Calculated properties

compound  space group  case  functional  mean initial-state estimate of the Rh 3d5/2 binding energy [eV]  range of the initial-state estimates of Rh 3d5/2 over the sites [eV]
cubic Rh6Ti2B  Fm-3m  element: Rh  r2SCAN, initial state alone  307.05  0.00